compound & space group & system & theory & result & expt. \\
\hline
Sr3Zn & P4/mmm & +2% biaxial strain in the (001) plane & DFT (r2SCAN) & unit-cell parameter a 4.082 Å; c-axis lattice parameter 10.25 Å; crystallographic density D$_{x}$ 3.191 g/cm³; nearest-neighbor distance averaged over all atoms 3.584 Å; shortest Zn–X distance (X in the first shell) 3.417 Å; first-shell Zn bond distance (max.) 3.417 Å & - \\
cesium hexafluorouranate(V) & R-3 & - & DFT (PBEsol) & unit-cell parameter a 8.039 Å; c-axis lattice parameter 8.307 Å; crystallographic density D$_{x}$ 5.196 g/cm³; nearest-neighbor distance averaged over all atoms 2.201 Å & a = 8.04, c = 8.39 Å (rhombohedral) \\